Calculations on Li<sub>2</sub>Sc<sub>2</sub>NpS<sub>6</sub> (C2/m, no. 12) with r2SCAN yield a main component V<sub>zz</sub> of the EFG tensor at Li of 0.017 ×10²¹ V/m², a η<sub>Q</sub>(Li) of 0.05, an abs(C<sub>Q</sub>) for Li of 0.017 MHz, a highest-frequency Li NQR line of 0.008 MHz, a main component V<sub>zz</sub> of the EFG tensor at Sc of 0.93 ×10²¹ V/m² and a η<sub>Q</sub>(Sc) of 0.21.

With r2SCAN+rVV10, we obtain for C<sub>18</sub>H<sub>10</sub>Cr<sub>2</sub>O<sub>6</sub> (P2<sub>1</sub>/c, no. 14) an E_above_hull of 374 meV atom⁻¹, a cohesive energy (E<sub>coh</sub>) of 5.47 eV atom⁻¹ and a density ρ of 1.86 g cm⁻³.

Calculations on BaMn<sub>2</sub>FeSi<sub>2</sub>O<sub>9</sub> (C2, no. 5) with r2SCAN+U yield a B/G of 2.40, a compressional wave velocity of 6.27 km s⁻¹, a S-wave velocity V<sub>S</sub> of 3.25 km s⁻¹, a mean sound velocity v<sub>m</sub> of 3.63 km s⁻¹, a Debye temperature of 465 K and a κ<sub>min</sub> of 1.3 W m-1 K-1.

Calculations on WMo<sub>3</sub> (Cmcm, no. 63) with r2SCAN yield a real permittivity ε′ at 633 nm of 3.8 and an imaginary part of the relative permittivity at 633 nm of 29.